Simulation summary

Formula & System & Functional & Remark & E$_{form}$ (E$_{F}$ at midgap) [eV] & Energetically most favorable charge state, Fermi level halfway between VBM and CBM [e] & E$_{form}$ at the VBM (q = +3) [eV] & E$_{form}$ at the VBM (q = +1) [eV] & E$_{form}$ at the VBM (q = 0) [eV] & E$_{form}$ at the VBM (q = -1) [eV] \\
\hline
B1 magnesia & nitrogen-for-oxygen substitution, μ$_{i}$ = μ$_{i}$(pure element) for every species & HSE06 & not checked against measurements & 5.30 & -1 & 4.73 & 5.07 & 6.14 & 8.57 \\